{"formula": "monoclinic Sn2GeSi11", "sg": "Cm, monoclinic", "xc": "revM11", "computed maximum gap around the Fermi energy [eV]": 4.679, "computed HOMO-LUMO energy gap ΔEHL [eV]": 4.679}